Calculations on an adsorbed Al monomer at a type-B step (triangular microfacet) on Ag(111) with RPBE (remark: the adatom is metastable, as it's lower once it enters or rearranges the surface) yield a step-foot site energy referenced to the terrace of -0.603 eV.